ωB97M-V/SMD//B3LYP-D4 gives the aqueous oxidation of the Si-Si bond of Si(BH3⁻)(SiH3)(OH)-SiH3 (a cluster model of silicon with boron) by peracetic acid (3 extra explicit waters, c(etchant) = 1 mol/L, oxidation in one step) (remark: this method missed its lab check) a free energy of the pre-reaction complex with respect to the isolated reactants at 25 °C of 15.1 kJ mol⁻¹, a Gibbs energy of the transition state relative to the separated reactants (2 Si-O bonds form, Si-Si breaks, O-O breaks and 5 H transfers, 25 °C) of 109.5 kJ/mol and a Gibbs free energy of the product complex relative to the separated reactants at 25 °C of -510.9 kJ mol⁻¹.
ωB97M-V/C-PCM//B3LYP-D4 predicts that the aqueous cleavage of the Si-O bond of Si(OH)3-OSi(OH)F2 (a cluster model of SiO2) by water (helped by H3PO4) (3 further explicit waters, etchant at 1 mol/L, associative path) (remark: this method missed its lab check) has a free energy of the pre-reaction complex with respect to the isolated reactants at 25 °C of -4.3 kJ mol⁻¹, a ΔG for forming the first intermediate, an adduct, from the separate reactants at 25 °C of 39.6 kJ mol⁻¹, a relative Gibbs energy of the adduct INT2 (25 °C, separated reactants as zero) of 76.4 kJ mol⁻¹ and a Gibbs free energy of the product complex relative to the separated reactants at 25 °C of 16.9 kJ mol⁻¹.